Computed values

In the lab, unstrained CoPd3 (phase not stated) shows an ordered moment of 2 μB (for Co, neutron diffraction). At the HSE06 level, tetragonal CoPd3 in #123 (+2% biaxial strain in the (001) plane, other dimensions held) shows a density of states within about 0.2 eV of the Fermi level of 0.327 states/eV per atom, a spin polarisation near the Fermi level of -34.90 %, a largest spin moment on one atom of 2.542 μB and a mean in-plane stress, positive in tension of 5.829 GPa.